{"formula": "Cr-Co compound Cr₃Co₇", "sg": "C2/m", "xc": "hybrid DFT (HSE06)", "remark": "doubtful: it includes the strain energy of another functional's geometry", "heat of formation [eV atom⁻¹]": 1.03}
{"formula": "Hf2WSi2Ge", "sg": "Cmmm", "xc": "DFT (r2SCAN)", "ρ [g/cc]": 11.20, "mean nearest-neighbour distance [Å]": 2.736, "cell parameter a [Å]": 4.335, "cell parameter along the b axis [Å]": 4.336, "unit-cell parameter c [Å]": 10.57, "average of the 12 shortest interatomic distances from the W site [Å]": 2.742}
{"formula": "Nb-W-Co-Ni compound Nb₄W₂CoNi", "sg": "R-3m", "case": "+1% (0001) biaxial strain", "xc": "DFT-PBEsol", "volume per atom [Å3/atom]": 15.5}
{"formula": "Mg2LaTaO6", "sg": "R-3", "case": "+3% uniaxial strain along [11-20]", "xc": "AM05", "calculated electronic band gap [eV]": 4.12}
{"formula": "PuIr3B2", "sg": "P6/mmm", "xc": "DFT-PBEsol", "incompressibility [GPa]": 271}
{"formula": "beryllium cadmium sulfide BeCd₃S₄", "sg": "I-42m", "xc": "PET-OMAD-S (machine-learned potential)", "Hill-averaged shear modulus G_H [GPa]": 25.05, "modulus of elasticity (Hill average) [GPa]": 66.82, "elastic modulus C11 [GPa]": 88.70, "elastic modulus C12 [GPa]": 56.74, "elastic modulus C13 [GPa]": 56.13, "elastic modulus C33 [GPa]": 86.48}
{"formula": "B₂Al₂P₃Sb", "sg": "Cm", "xc": "r²SCANh", "calculated electronic band gap [eV]": 1.20}
{"formula": "ZrSnSi₂O₈", "sg": "I-4", "case": "+3% (001) biaxial strain", "xc": "DFT (r2SCAN)", "median of the optical transition energies [eV]": 9.726, "strain energy [meV per atom]": 23.84, "average in-plane stress (tensile positive) [GPa]": 12.66}
{"formula": "Ag₅F₄I", "sg": "I4/m", "case": "+1.5% (001) biaxial strain", "xc": "hybrid DFT (HSE06)", "(001) out-of-plane strain [%]": -1.412}
{"formula": "TaB", "sg": "Fm-3m", "case": "on the lattice of TaC", "xc": "hybrid DFT (HSE06)", "density of states within about 0.2 eV of the Fermi energy [states/eV per atom]": 0.132, "Hill-averaged shear modulus G_H [GPa]": 221.9, "modulus of elasticity (Hill average) [GPa]": 555.4, "elastic modulus C11 [GPa]": 830.1, "elastic modulus C12 [GPa]": 143.6, "elastic modulus C44 [GPa]": 164.5}
{"formula": "Sr4Hf3O10", "sg": "I4/mmm", "case": "+1% biaxial strain in the (110) plane", "xc": "DFT (r2SCAN)", "electron band mass [m₀]": 0.51}
{"formula": "lanthanum palladium aluminum silicide La₂Pd₄Al₃Si", "sg": "P-4m2", "xc": "DFT (r2SCAN)", "volume per atom [Å3/atom]": 19.4}